DFT results

- ring opening of adsorbed cyclo[CCH(O)CH2CH2CCHCHCH] to CHCHCCH(O)CH2CH2CCH* on Rh(100): harmonic transition-state theory on RPBE//rev-vdW-DF2 log₁₀ of the forward rate constant k_f (s⁻¹) at 200 °C 5.2, log₁₀ of the forward rate constant k_f (s⁻¹) at 300 °C 6.6, log₁₀ of the forward rate constant k_f (s⁻¹) at 400 °C 7.7, log10(k_−1/s⁻¹), reverse step, T = 300 °C 2.0
- reaction Ru(chd)(CO)3* → Ru(chd)(CO)2* + CO* on Ru(10-15) precovered with 1.2 chd per nm², 1.69 nm² cell, chd: 1,3-cyclohexadiene: harmonic transition-state theory on RPBE//rev-vdW-DF2 (remark: an adsorbed state may be short-lived; may be too fast, as any rise to the separated fragments isn't counted) log₁₀ of the forward rate constant k_f (s⁻¹) at 200 °C 7.1, log₁₀ of the forward rate constant k_f (s⁻¹) at 300 °C 7.9, log₁₀ of the forward rate constant k_f (s⁻¹) at 400 °C 8.5
- reaction AlH3I* + Cu* → AlH2I* + CuH* on Al/Cu-terminated η2-CuAl(001) (axes b < c < a): harmonic transition-state theory on optB88-vdW//rev-vdW-DF2 (remark: the same calculation in rev-vdW-DF2 missed its lab check on barriers; the saddle is only one stage's, and another may be higher; DFT didn't follow the whole path) log10 of the forward rate constant in site⁻¹ s⁻¹ at 200 °C and unit coverages 6.0, log10 of the forward rate constant in site⁻¹ s⁻¹ at 300 °C and unit coverages 7.3, log10 of the forward rate constant in site⁻¹ s⁻¹ at 400 °C and unit coverages 8.2, log10 k_b (s⁻¹ per site, unit coverages) at 300 °C 4.8
- scission of Al(C2H5)Br* into AlBr* and C2H5* on Al-terminated ZrAl3 (110) in the D0₂₃ (ZrAl3-type) structure: harmonic transition-state theory on optB88-vdW//rev-vdW-DF2 (remark: the same calculation in rev-vdW-DF2 missed its lab check on barriers) log₁₀ of the forward rate constant k_f (s⁻¹) at 200 °C 7.8, log₁₀ of the forward rate constant k_f (s⁻¹) at 300 °C 8.6, log₁₀ of the forward rate constant k_f (s⁻¹) at 400 °C 9.1, log10 k_b (s⁻¹ per site, unit coverages) at 300 °C 11.8
- bond-breaking step NH3* → NH2* + hydrogen adatom on iridium (211) with a preadsorbed NH density of 9.1 nm⁻², slab area 1.09 × 10⁻¹⁴ cm² per cell: harmonic transition-state theory on rev-vdW-DF2 (remark: this method missed its lab check on clean surfaces' barriers) log₁₀ of the forward rate constant k_f (s⁻¹) at 200 °C -0.4, log₁₀ of the forward rate constant k_f (s⁻¹) at 300 °C 1.9, log₁₀ of the forward rate constant k_f (s⁻¹) at 400 °C 3.6, log10 of the reactive sticking probability at 300 °C, assuming no blocking by the layer -7.3
- the reaction AlCl* + H* → Al* + HCl* on Al/Ru-terminated RuAl(110): harmonic transition-state theory on rev-vdW-DF2 (remark: this method missed its lab check on barriers; the path's real top is probably higher; only an estimate, as no saddle converged) log10 of the forward rate constant in site⁻¹ s⁻¹ at 200 °C and unit coverages -10.7, log10 of the forward rate constant in site⁻¹ s⁻¹ at 300 °C and unit coverages -6.2, log10 of the forward rate constant in site⁻¹ s⁻¹ at 400 °C and unit coverages -3.1, log10 k_b (s⁻¹ per site, unit coverages) at 300 °C 10.7
- SiN(CH3)2(a) → N(CH3)2(a) + Si(a) step on the Ti5Si3(0001) slab with a terminating layer of Si and Ti atoms: harmonic transition-state theory on r2SCAN+rVV10//rev-vdW-DF2 (remark: the same calculation in rev-vdW-DF2 missed its lab check on barriers; run without spin, with rev-vdW-DF2's change with spin added; the program warned about an electronic state) log₁₀ of the forward rate constant k_f (s⁻¹) at 200 °C 2.5, log₁₀ of the forward rate constant k_f (s⁻¹) at 300 °C 4.4, log₁₀ of the forward rate constant k_f (s⁻¹) at 400 °C 5.8, log10 k_b (s⁻¹ per site, unit coverages) at 300 °C 1.1
- reaction Al(CH3)2Cl* → Al(CH3)2* + Cl* on Al-terminated θ-CuAl2(001) precovered with 2.2 dmap per nm², 1.83 nm² cell, dmap: 1-dimethylamino-2-propoxide: harmonic transition-state theory on RPBE//rev-vdW-DF2 (remark: the surface itself rearranges; getting through the layer probably has a higher barrier; may be too fast, as any rise to the separated fragments isn't counted) log₁₀ of the forward rate constant k_f (s⁻¹) at 200 °C 1.4, log₁₀ of the forward rate constant k_f (s⁻¹) at 300 °C 3.3, log₁₀ of the forward rate constant k_f (s⁻¹) at 400 °C 4.6, log10 of the reactive sticking probability at 300 °C, assuming no blocking by the layer -12.0